Calculated properties

Calculations on a neutral H interstitial defect (H_i) in tetragonal intermetallic NbCuAl (I4mm) (27-atom cell) with r2SCAN meta-GGA yield a largest shift of a host atom of 0.106 Å.

Calculations on a neutral C interstitial defect (C_i) in hexagonal intermetallic Co2PdNi (P-6m2) (36-atom cell) with r2SCAN meta-GGA yield a largest shift of a host atom of 0.118 Å.

Calculations on neutral interstitial Au (Au_i) in orthorhombic LaAuOS (Cmme) (32-atom cell) with r2SCAN meta-GGA yield a largest shift of a host atom of 0.902 Å.

Calculations on neutral interstitial P (P_i) in triclinic Y6As2PTe3 (P-1) (36-atom cell) with r2SCAN meta-GGA yield a largest shift of a host atom of 1.036 Å.